| Compound | Case | Theory | Remark | Potential energy V (zero for the slab at rest with the projectile far away) [eV] |
|---|---|---|---|---|
| clean (100) surface of silicon with buckled dimers in a p(2×2) arrangement | one impact of a neutral 5 eV F atom, incident along the normal, on a line that passes 1.79 Å from Si at the top and 0.84 Å from Si 1.4 Å below the top, slab at 0 K, at the moment of the greatest force on the projectile | r2SCAN+rVV10 on r2SCAN geometries | not checked against measurements; one trajectory, not a mean | -0.92 |
| HfO2(-111) (monoclinic, fluorinated, 18.3 F/nm²) | one impact of a neutral 50 eV Ar atom, incident along the normal, aimed at a point 0.1 Å from the middle of the widest gap between the top atoms, on a line that passes 1.73 Å from F 1.0 Å above the top and 1.85 Å from F 0.3 Å above the top, slab at 0 K, at the moment of the greatest force on the projectile | r2SCAN+rVV10 on r2SCAN geometries | not checked against measurements; one trajectory, not a mean | 36.06 |